Computed values

r²SCAN on HSE06 geometries predicts that Sb on N's site in beta-Si3N4 (space group P63/m) (charge -1, spin 1/2, on the N site with 3 Si at a mean 1.74 Å, about Cs symmetry, nucleus: N with 3 Si at 1.71 to 1.73 Å, 4.51 Å from the atom with the most spin, mean of 2 alike) (remark: this charge is never the stable one) has a quadrupole coupling eQVzz/h of ¹⁴N of -2.02 MHz and a net spin on the atom (in its Voronoi cell) of 0.008 electrons. r²SCAN on HSE06 geometries predicts that the point defect Cᵢ in wurtzite aluminium nitride (space group #186) (charge +3, spin 1/2, about C3v symmetry, nucleus: N with 4 Al at 1.83 to 1.91 Å, 3.41 Å from the atom with the most spin, mean of 3 alike) (remark: this charge is never the stable one; a lower, rearranged state exists) has a quadrupole coupling eQVzz/h of ¹⁴N of 0.15 MHz and a net spin on the atom (in its Voronoi cell) of 0.006 electrons.